DFT results

S on O's site near the interface of amorphous Al2O3 on monolayer MoS2, 6.6 Å into the amorphous Al2O3 from interface 1, at a site bonded to 3 Al by TASK (remark: one site in one model; includes a wider rearrangement of the stack; the same calculation in HSE06 missed its lab check) -> effective correlation energy U (charge +1) -2.68 eV
Ga vacancy near the interface between HfO<sub>2</sub> and GaN(0001), 6.1 Å into the GaN from interface 1, the Ga face, (0001), of GaN against HfO2, at a site bonded to 4 N by HISS (remark: one site in one model; a broken-symmetry spin state; the same calculation in HSE06 missed its lab check) -> effective correlation energy U (charge 0) 0.53 eV
C on Si's site near the interface of SiO2 on 4H-SiC(11-20), 2.1 Å into the amorphous SiO2 from interface 2, at a site bonded to 4 O by HSE (remark: one site in one model; includes a wider rearrangement of the stack; its rebonding leaves an atom further out short of a bond; involves a charge that breaks a bond of the interface's own; not converged with the cell's size; its depth differs with its charge; this method missed its lab check) -> effective correlation energy U (charge -1) 0.56 eV
O at an interstitial site in amorphous In-Zn oxide (In:Zn = 1:3 at. ratio), at a site where it rests at charge 0 as a peroxide ion, with O bonded to Zn at 1.98 Å, Zn at 2.00 Å, and O bonded to Zn at 1.99 Å, In at 2.14 Å by HISS (remark: a learned potential made the glass; not checked against measurements, and a related check on crystals missed; a single hole may be bound too weakly; one site in one model; includes a lasting rearrangement of the glass) -> effective correlation energy U -1.37 eV
interstitial hydrogen near the interface of amorphous SiO<sub>2</sub> on (-201) β-Ga<sub>2</sub>O<sub>3</sub>, 1.6 Å into the amorphous SiO2 from interface 2, bonded to 1 O at charge +1, bonded to 1 Ga at charge -1 by r²SCAN (remark: one site in one model; the H stays a proton, with its electrons on the stack's own atoms; not converged with the cell's size; its depth differs with its charge; the same calculation in HSE06 missed its lab check) -> effective correlation energy U (charge 0) -3.64 eV
interstitial O near the interface of SiO2 on Si(111), 5.6 Å into the amorphous SiO2 from interface 2, bonded to 2 Si at charge 0, bonded to 2 Si at charge -2 by HISS (remark: one site in one model; the defect moves or rebonds away from this site; its depth differs with its charge; the same calculation in HSE06 missed its lab check) -> effective correlation energy U (charge -1) -0.29 eV
interstitial H near the orthorhombic HfO<sub>2</sub>(100)/amorphous Al<sub>2</sub>O<sub>3</sub> interface, 1.5 Å into the orthorhombic HfO2 from interface 1, bonded to 1 Hf + 1 O at charge +1, bonded to 2 Hf at charge -1 by TASK (remark: one site in one model; the H stays a proton, with its electrons on the stack's own atoms; the same calculation in HSE06 missed its lab check) -> effective correlation energy U (charge 0) -3.31 eV
Si vacancy near the Al<sub>2</sub>O<sub>3</sub>/Si(001) interface, 0.4 Å into the Si from interface 2, the lower (001) face of Si against Al2O3, at a site bonded to 2 O + 2 Si by HISS (remark: one site in one model; includes a wider rearrangement of the stack; not converged with the cell's size; the same calculation in HSE06 missed its lab check) -> effective correlation energy U (charge -1) 0.54 eV
interstitial O near the interface of amorphous ZrO2 on amorphous Al2O3, 1.5 Å into the amorphous Al2O3 from interface 1, bonded to 1 Al + 3 Zr at charge +2, bonded to 3 Al + 1 Zr at charge -2 by HISS (remark: one site in one model; the defect moves or rebonds away from this site; its depth differs with its charge; the same calculation in HSE06 missed its lab check) -> effective correlation energy U (charge +1) -0.89 eV
a Si vacancy near the interface of HfO2/SiO2 on Si(110), 2.8 Å into the Si from interface 1, the upper (110) face of Si against SiO2, at a site bonded to 4 Si by r²SCAN (remark: one site in one model; includes a wider rearrangement of the stack; the same calculation in HSE06 missed its lab check) -> effective correlation energy U (charge 0) 1.60 eV
Zn_Hf defect near the interface between amorphous HfO<sub>2</sub> and the amorphous InGa<sub>3</sub>Zn<sub>2</sub>O<sub>8</sub> beneath it, 1.7 Å into the amorphous HfO2 from interface 1, at a site bonded to 6 O by HISS (remark: one site in one model; involves a charge at which the stack's own anions bond to each other; not converged with the cell's size; the same calculation in HSE06 missed its lab check) -> effective correlation energy U (charge -1) -0.99 eV
As vacancy near the interface of pseudomorphic In<sub>0.5</sub>Ga<sub>0.5</sub>P on GaAs(001), 7.7 Å into the GaAs from interface 1, at a site bonded to 4 Ga by r²SCAN (remark: one site in one model; the same calculation in HSE06 missed its lab check) -> effective correlation energy U (charge +2) -0.24 eV, effective correlation energy U (charge +1) 0.89 eV, effective correlation energy U (charge 0) -0.06 eV